Simulation summary

Task: estimate the r2SCAN+rVV10 shifted to the HSE06 gap result for tetragonal TlNa2SbS4 (space group P-42_1c).
Answer: onset of direct absorption at 1 per μm 2.93 eV, calculated onset above band gap 0.22 eV, onset of direct absorption at 10 per μm 3.07 eV, direct absorption at 589 nm 0.00 per μm and efficiency of an ideal solar cell 0.5 μm thick by direct absorption 4.9 %

Q: What does r2SCAN+rVV10 shifted to the HSE06 gap give for monoclinic gadolinium iodide (GdI3) (space group C2/m)?
A: The onset of direct absorption at 1 per μm is 3.63 eV, the calculated onset above band gap is 0.13 eV, the onset of direct absorption at 10 per μm is 4.44 eV, the direct absorption at 589 nm is 0.00 per μm and the efficiency of an ideal solar cell 0.5 μm thick by direct absorption is 0.8 %.

Task: estimate the r2SCAN shifted to the HSE06 gap result for trigonal PdMgF6 (space group P-31c).
Answer: onset of direct absorption at 1 per μm 4.35 eV, calculated onset above band gap 0.27 eV, onset of direct absorption at 10 per μm 4.54 eV, direct absorption at 589 nm 0.00 per μm and efficiency of an ideal solar cell 0.5 μm thick by direct absorption 0.0 %

Q: What does r2SCAN+rVV10 shifted to the HSE06 gap give for triclinic C13H24ClNO (space group P-1)?
A: The onset of direct absorption at 1 per μm is 5.23 eV, the calculated onset above band gap is 0.04 eV, the onset of direct absorption at 10 per μm is 5.85 eV, the direct absorption at 589 nm is 0.00 per μm and the efficiency of an ideal solar cell 0.5 μm thick by direct absorption is 0.0 %.

Q: What does r2SCAN+U shifted to the HSE06 gap give for Ba5Y8Ni4O21 (space group I4/m)?
A: The onset of direct absorption at 1 per μm is 4.05 eV, the calculated onset above band gap is 0.67 eV, the onset of direct absorption at 10 per μm is 5.39 eV, the direct absorption at 589 nm is 0.00 per μm and the efficiency of an ideal solar cell 0.5 μm thick by direct absorption is 0.1 %.

Q: What does r2SCAN+U+rVV10 shifted to the HSE06 gap give for monoclinic TiAl2Cl8 (space group C2/c)?
A: The onset of direct absorption at 1 per μm is 4.63 eV, the calculated onset above band gap is 1.56 eV, the onset of direct absorption at 10 per μm is 6.74 eV, the direct absorption at 589 nm is 0.00 per μm and the efficiency of an ideal solar cell 0.5 μm thick by direct absorption is 0.1 %.

Q: What does r2SCAN+rVV10 shifted to the HSE06 gap give for rhombohedral LuGdBa3S6 (space group R-3c)?
A: The onset of direct absorption at 1 per μm is 3.09 eV, the calculated onset above band gap is 0.07 eV, the onset of direct absorption at 10 per μm is 3.44 eV, the direct absorption at 589 nm is 0.00 per μm and the efficiency of an ideal solar cell 0.5 μm thick by direct absorption is 3.5 %.

Q: What does r2SCAN+rVV10 shifted to the HSE06 gap give for triclinic C14H10BrNO2 (space group P-1)?
A: The onset of direct absorption at 1 per μm is 4.76 eV, the calculated onset above band gap is 0.22 eV, the onset of direct absorption at 10 per μm is 4.83 eV, the direct absorption at 589 nm is 0.00 per μm and the efficiency of an ideal solar cell 0.5 μm thick by direct absorption is 0.0 %.

Q: What does r2SCAN shifted to the HSE06 gap give for TlSrF5 (space group C2/c)?
A: The onset of direct absorption at 1 per μm is 5.71 eV, the calculated onset above band gap is 0.56 eV, the onset of direct absorption at 10 per μm is 6.35 eV, the direct absorption at 589 nm is 0.00 per μm and the efficiency of an ideal solar cell 0.5 μm thick by direct absorption is 0.0 %.

Task: estimate the r2SCAN+rVV10 shifted to the HSE06 gap result for rhombohedral PuZn2KCl8 (space group R-3).
Answer: onset of direct absorption at 1 per μm 5.66 eV, calculated onset above band gap 2.00 eV, onset of direct absorption at 10 per μm 6.27 eV, direct absorption at 589 nm 0.00 per μm and efficiency of an ideal solar cell 0.5 μm thick by direct absorption 0.1 %

Task: estimate the r2SCAN+rVV10 shifted to the HSE06 gap result for CH4FMgNa3O7P2 (space group P21/m).
Answer: onset of direct absorption at 1 per μm 7.29 eV, calculated onset above band gap 0.36 eV, onset of direct absorption at 10 per μm 8.54 eV, direct absorption at 589 nm 0.00 per μm and efficiency of an ideal solar cell 0.5 μm thick by direct absorption 0.0 %

Task: estimate the r2SCAN+rVV10 shifted to the HSE06 gap result for C7H11ClN2OS (space group C2).
Answer: onset of direct absorption at 1 per μm 5.06 eV, calculated onset above band gap 0.05 eV, onset of direct absorption at 10 per μm 5.06 eV, direct absorption at 589 nm 0.00 per μm and efficiency of an ideal solar cell 0.5 μm thick by direct absorption 0.0 %

Task: estimate the r2SCAN+U shifted to the HSE06 gap result for tetragonal UYSi2O8 (space group I-4m2).
Answer: onset of direct absorption at 1 per μm 3.86 eV, calculated onset above band gap 0.69 eV, onset of direct absorption at 10 per μm 4.72 eV, direct absorption at 589 nm 0.00 per μm and efficiency of an ideal solar cell 0.5 μm thick by direct absorption 0.5 %

Task: estimate the r2SCAN shifted to the HSE06 gap result for monoclinic TcRb2Cl2F4 (space group C2/m).
Answer: onset of direct absorption at 1 per μm 4.25 eV, calculated onset above band gap 0.36 eV, onset of direct absorption at 10 per μm 5.73 eV, direct absorption at 589 nm 0.00 per μm and efficiency of an ideal solar cell 0.5 μm thick by direct absorption 0.0 %

Q: What does r2SCAN+U shifted to the HSE06 gap give for LiCdWF8 (space group I-4)?
A: The onset of direct absorption at 1 per μm is 4.85 eV, the calculated onset above band gap is 1.65 eV, the onset of direct absorption at 10 per μm is 6.69 eV, the direct absorption at 589 nm is 0.00 per μm and the efficiency of an ideal solar cell 0.5 μm thick by direct absorption is 0.2 %.

Q: What does r2SCAN shifted to the HSE06 gap give for trigonal CaSnS2O8 (space group P-3m1)?
A: The onset of direct absorption at 1 per μm is 4.86 eV, the calculated onset above band gap is 0.04 eV, the onset of direct absorption at 10 per μm is 4.90 eV, the direct absorption at 589 nm is 0.00 per μm and the efficiency of an ideal solar cell 0.5 μm thick by direct absorption is 0.0 %.

Q: What does r2SCAN shifted to the HSE06 gap give for Na2LaIrH8 (space group P-3m1)?
A: The onset of direct absorption at 1 per μm is 2.98 eV, the calculated onset above band gap is 0.09 eV, the onset of direct absorption at 10 per μm is 3.02 eV, the direct absorption at 589 nm is 0.00 per μm and the efficiency of an ideal solar cell 0.5 μm thick by direct absorption is 4.7 %.

Task: estimate the r2SCAN shifted to the HSE06 gap result for rhombohedral TlCs2SbF6 (space group R3).
Answer: onset of direct absorption at 1 per μm 4.99 eV, calculated onset above band gap 0.10 eV, onset of direct absorption at 10 per μm 5.24 eV, direct absorption at 589 nm 0.00 per μm and efficiency of an ideal solar cell 0.5 μm thick by direct absorption 0.0 %

Q: What does r2SCAN shifted to the HSE06 gap give for Ca2InSbO6 (space group P21/c)?
A: The onset of direct absorption at 1 per μm is 4.40 eV, the calculated onset above band gap is 0.30 eV, the onset of direct absorption at 10 per μm is 4.87 eV, the direct absorption at 589 nm is 0.00 per μm and the efficiency of an ideal solar cell 0.5 μm thick by direct absorption is 0.0 %.

Q: What does r2SCAN shifted to the HSE06 gap give for monoclinic La2BaF8 (space group C2/m)?
A: The onset of direct absorption at 1 per μm is 9.43 eV, the calculated onset above band gap is 0.04 eV, the onset of direct absorption at 10 per μm is 9.60 eV, the direct absorption at 589 nm is 0.00 per μm and the efficiency of an ideal solar cell 0.5 μm thick by direct absorption is 0.0 %.

Q: What does r2SCAN+rVV10 shifted to the HSE06 gap give for monoclinic SnBF5 (space group Cc)?
A: The onset of direct absorption at 1 per μm is 6.10 eV, the calculated onset above band gap is 0.24 eV, the onset of direct absorption at 10 per μm is 6.16 eV, the direct absorption at 589 nm is 0.00 per μm and the efficiency of an ideal solar cell 0.5 μm thick by direct absorption is 0.0 %.

Task: estimate the r2SCAN+U shifted to the HSE06 gap result for Ba2CoSbO6 (space group I4/mmm).
Answer: onset of direct absorption at 1 per μm 2.93 eV, calculated onset above band gap 0.15 eV, onset of direct absorption at 10 per μm 3.18 eV, direct absorption at 589 nm 0.00 per μm and efficiency of an ideal solar cell 0.5 μm thick by direct absorption 5.2 %

Q: What does r2SCAN shifted to the HSE06 gap give for orthorhombic MgBiF5 (space group Immm)?
A: The onset of direct absorption at 1 per μm is 5.38 eV, the calculated onset above band gap is 0.55 eV, the onset of direct absorption at 10 per μm is 6.05 eV, the direct absorption at 589 nm is 0.00 per μm and the efficiency of an ideal solar cell 0.5 μm thick by direct absorption is 0.0 %.

Task: estimate the r2SCAN+rVV10 shifted to the HSE06 gap result for triclinic C6H16F6N2OTi (space group P-1).
Answer: onset of direct absorption at 1 per μm 6.20 eV, calculated onset above band gap 0.01 eV, onset of direct absorption at 10 per μm 7.09 eV, direct absorption at 589 nm 0.00 per μm and efficiency of an ideal solar cell 0.5 μm thick by direct absorption 0.0 %